Q: What does r²SCAN give for C on a Si site at the Si-terminated CoSi2(111)/bcc Ta(110) coincidence interface (1 solute per 1.22 nm², 5:8 surface unit cell match, twist angle 24.7°, Ta strain 0.5% and -1.5%) (remark: not checked against measurements; an idealized interface, with no sites tried inside the Ta; the conductor would break within itself first)?
A: The free-surface segregation energy from a substitutional site in bulk CoSi2 (negative if bound) (solute on the Ta fracture surface) is -3.11 eV.